DFT results

amorphous HfO2 with 6.7 OH per nm², (cyclopentadienyl)tris(dimethylamido)hafnium adsorbed on a full inhibitor layer of 1,3-dimethylimidazol-2-ylidene (bound by IMe + H* → C5H9N2*; 0.8 per nm²), 1.19 nm² cell by transition-state theory on HSE06-D3(BJ)//r2SCAN+rVV10 (remark: not checked against measurements; it binds more strongly between the inhibitors; one patch of a glass that a learned potential made; with estimated vibrations) -> decadic logarithm of the molecular desorption rate constant in s⁻¹ at 150 °C 7.2, decadic logarithm of the molecular desorption rate constant in s⁻¹ at 250 °C 10.2, decadic logarithm of the molecular desorption rate constant in s⁻¹ at 350 °C 12.3
Si(100)-(2×1), with one OH and one H on each dimer, and every OH on the same side of the row, reaction Si-H* + RuCp2 → Si-Ru(C5H5)* + CpH (with further changes of bonds; RuCp2 = bis(cyclopentadienyl)ruthenium), 1.18 nm² cell by HSE06-D3(BJ)//r2SCAN+rVV10 with a ωB97M-V cluster correction (remark: not checked against measurements; other bonds change too) -> energy of the separated products relative to the separated reactants 1.01 eV
a-SiO₂ with a surface OH coverage of 4.1 per nm², reaction O-[C3H9Si]* + SiH2I2 → O-SiH2I* + [C3H9Si]I at a full inhibitor layer of (dimethylamino)trimethylsilane (bound by SiMe3(NMe2) + H* → SiC3H9* + C2H7N; 2.8 per nm²), less one molecule per cell,, 1.45 nm² slab cell, gas phase at 10 Pa by transition-state theory on rev-vdW-DF2//r2SCAN+rVV10 (remark: not checked against measurements; one patch of a glass that a learned potential made; the slab has a lower form; with estimated vibrations) -> log k (base 10, k in s⁻¹) for the surface reaction from the adsorbed state at 400 °C -4.8
bare TiN(100) surface, RuO4 adsorbed on a full inhibitor layer of octylphosphonic acid (bound by OctPO3H2 → PC8H18O3* + ½ H2; 5.0 per nm²), 1.78 nm² slab cell, gas phase at 10 Pa by transition-state theory on r2SCAN+rVV10 (remark: not checked against measurements; its electronic state is in doubt; with estimated vibrations) -> common logarithm of the fraction of sites occupied by the intact molecule at equilibrium at 250 °C, disregarding reactions 0.0
bare tungsten(110), MoF6 adsorbed on a full inhibitor layer of butanethiol (bound by BuSH → C4H9S* + ½ H2; 6.1 per nm²), less one molecule per cell,, lateral cell area: 1.48 nm² by optB88-vdW//r2SCAN+rVV10 (remark: not checked against measurements; the inhibitors move aside, over an unknown barrier; the reference layer relaxed to a lower form) -> non-dissociative adsorption energy (negative if bound) -2.86 eV
bare ruthenium(0001), bis(hexafluoroacetylacetonato)copper adsorbed on a full inhibitor layer of aniline (bound by aniline → C6H6N* + ½ H2; 1.9 per nm²), lateral cell area: 1.57 nm² by transition-state theory on rev-vdW-DF2//r2SCAN+rVV10 (remark: not checked against measurements; with estimated vibrations) -> activation energy for molecular desorption from the Arrhenius equation at 250 °C 2.16 eV, decadic logarithm of the molecular desorption rate constant in s⁻¹ at 150 °C -4.4, decadic logarithm of the molecular desorption rate constant in s⁻¹ at 250 °C 0.6, decadic logarithm of the molecular desorption rate constant in s⁻¹ at 350 °C 3.9
wurtzite CoO(0001) with 5.7 bridging OH per nm² (a model of native cobalt oxide), reaction Mo(PhEt)2 → Mo(PhEt)* + PhEt (Mo(PhEt)2 = bis(ethylbenzene)molybdenum), 1.40 nm² slab cell, gas phase at 10 Pa by transition-state theory on rev-vdW-DF2//r2SCAN+rVV10 (remark: this method missed its lab check on sticking probabilities; a lower path may exist; this method nearly closes the oxide's gap) -> kB T² d ln k/dT for the reaction from the adsorbed state at 250 °C 0.78 eV, log k (base 10, k in s⁻¹) for the surface reaction from the adsorbed state at 250 °C 5.7, log kb (base 10, backward reaction, s⁻¹) at 250 °C -2.2, log10 of the reactive sticking probability at 250 °C -5.1
a-Al₂O₃ with a surface OH coverage of 7.2 per nm², reaction C6H15OSi* + H2 → C6H16OSi + H* at a full inhibitor layer of butyl(dimethylamino)dimethylsilane (bound by SiMe2(nBu)(NMe2) + H* → SiC6H15* + C2H7N; 2.7 per nm²), 1.11 nm² slab cell, gas phase at 10 Pa by transition-state theory on HSE06-D3(BJ)//r2SCAN+rVV10 (remark: r2SCAN+rVV10 missed its lab check on layers' densities and losses; one patch of a glass that a learned potential made; the slab has a lower form) -> log10 of the net turnover frequency in s⁻¹ at 150 °C, neglecting competing reactions -19.2, log10 of the net turnover frequency in s⁻¹ at 250 °C, neglecting competing reactions -15.1, log10 of the net turnover frequency in s⁻¹ at 350 °C, neglecting competing reactions -12.3, log10 of the net turnover frequency in s⁻¹ at 450 °C, neglecting competing reactions -10.2
bare copper(111), reaction [C4H9S]* + TiI4 → I* + [C4H9S]TiI3 at a full inhibitor layer of butanethiol (bound by BuSH → C4H9S* + ½ H2; 6.1 per nm²), less one molecule per cell,, 1.48 nm² slab cell, gas phase at 10 Pa by transition-state theory on rev-vdW-DF2//r2SCAN+rVV10 (remark: not checked against measurements; from a constrained structure, not a true saddle; the separated products may be too high; the top may be a constrained point on the way into the layer; with estimated vibrations) -> log10 of the net turnover frequency in s⁻¹ at 250 °C, neglecting competing reactions -13.3, log10 of the net turnover frequency in s⁻¹ at 400 °C, neglecting competing reactions -10.4, log10 of the net turnover frequency in s⁻¹ at 550 °C, neglecting competing reactions -8.6
amorphous MoO3 with 4.1 OH per nm² (a model of molybdenum's native oxide), reaction Hf(MeCp)2Me2 → C14H19Hf* + H* (by C-H scission; Hf(MeCp)2Me2 = dimethylbis(methylcyclopentadienyl)hafnium), 1.46 nm² cell by optB88-vdW//r2SCAN+rVV10 (remark: not checked against measurements; one patch of a glass that a learned potential made) -> ΔEr for forming the adsorbed products from the non-interacting reactants -1.07 eV
amorphous WO3 with 4.1 OH per nm² (a model of tungsten's native oxide), H2 adsorbed on a full inhibitor layer of 3-hexyne (bound by hexyne + H* → C6H11*; 2.7 per nm²), 1.46 nm² cell, gas at 10 Pa by transition-state theory on r2SCAN+rVV10 (remark: this method missed its lab check on layers' densities and losses; one patch of a glass that a learned potential made) -> common logarithm of the fraction of sites occupied by the intact molecule at equilibrium at 250 °C, disregarding reactions -8.5
amorphous Si3N4 with 4.3 NH2 and 4.3 NH per nm², carrying the product of N-H* + Ru(EtCp)(NC4H4) → N-Ru(EtCp)* + pyrrole, reaction Ru(EtCp)* + H2 → RuH* + EtCpH, 1.16 nm² slab cell, gas phase at 10 Pa by transition-state theory on ωB97M-V//r2SCAN+rVV10 (remark: not checked against measurements; a lower path may exist; its edge-sharing tetrahedra may be unusually reactive; one patch of a glass that a learned potential made; the precursor's own reaction is doubtful; the saddle covers only part of the step; the slab has a lower form; with estimated vibrations) -> log k (base 10, k in s⁻¹) for the surface reaction from the adsorbed state at 250 °C 0.9
bare molybdenum(110), reaction C5H14NSi* → CH2* + C4H12NSi* at a full inhibitor layer of (dimethylamino)trimethylsilane (bound by SiMe3(NMe2) → SiC5H14N* + ½ H2; 2.0 per nm²), lateral cell area: 1.54 nm² by r2SCAN+rVV10 -> dTS(Si–C) of the bond cleaved in the reaction 2.10 Å, lower bound on the imaginary frequency of the transition state 153 cm^-1, ΔZPE‡ -0.04 eV
bare cubic TaN(100), distorted, reaction Ta(NMe2)5 → Ta(NMe2)4* + NMe2* (Ta(NMe2)5 = pentakis(dimethylamido)tantalum), 1.54 nm² cell by optB88-vdW//r2SCAN+rVV10 (remark: not checked against measurements; a structure isn't fully relaxed; its electronic state is in doubt; the ideal slab's distortion is peculiar to this cell) -> ΔEr for forming the adsorbed products from the non-interacting reactants -4.69 eV